With a model fitted to full electron-phonon transport (PBEsol, on bands fitted to HSE06's, with spin-orbit coupling), we obtain for zincblende beryllium telluride a peak directionally averaged thermoelectric power factor for holes, predicted by a model fit to full matrix elements of 27 μW/(cm K²). Calculations on defect chalcopyrite Al2CdTe4 with a model fitted to full electron-phonon transport (PBEsol, on bands fitted to HSE06's, with spin-orbit coupling) yield a peak directionally averaged thermoelectric power factor for holes, predicted by a model fit to full matrix elements of 6.3 μW/(cm K²). Calculations on Al3AgAs2Te2 in P-4m2 with a model fitted to full electron-phonon transport (PBEsol, on bands fitted to HSE06's, with spin-orbit coupling) (remark: not converged) yield a peak directionally averaged thermoelectric power factor for holes, predicted by a model fit to full matrix elements of 16 μW/(cm K²). With a model fitted to full electron-phonon transport (PBEsol, on bands fitted to HSE06's, with spin-orbit coupling), we obtain for CaIr2P2 in P3221 (remark: not converged) a peak directionally averaged thermoelectric power factor for holes, predicted by a model fit to full matrix elements of 17 μW/(cm K²) and an optimized power factor S²σ for electron doping (directional mean, model calibrated on full matrix elements) of 12 μW/(cm K²). With a model fitted to full electron-phonon transport (PBEsol, on bands fitted to HSE06's, with spin-orbit coupling), we obtain for CdCa2P2 in Cmc2_1 (remark: not converged) a peak directionally averaged thermoelectric power factor for holes, predicted by a model fit to full matrix elements of 5.2 μW/(cm K²). Calculations on Be2Si2As3P in C2 with a model fitted to full electron-phonon transport (PBEsol, on bands fitted to HSE06's, with spin-orbit coupling) yield a peak directionally averaged thermoelectric power factor for holes, predicted by a model fit to full matrix elements of 34 μW/(cm K²). With a model fitted to full electron-phonon transport (PBEsol, on bands fitted to HSE06's), we obtain for InScO3 in R-3 a peak directionally averaged thermoelectric power factor for holes, predicted by a model fit to full matrix elements of 16 μW/(cm K²) and an optimized power factor S²σ for electron doping (directional mean, model calibrated on full matrix elements) of 5.1 μW/(cm K²). Calculations on Mg5CaP4 in P-3m1 with a model fitted to full electron-phonon transport (PBEsol, on bands fitted to HSE06's) yield a peak directionally averaged thermoelectric power factor for holes, predicted by a model fit to full matrix elements of 4.3 μW/(cm K²) and an optimized power factor S²σ for electron doping (directional mean, model calibrated on full matrix elements) of 16 μW/(cm K²).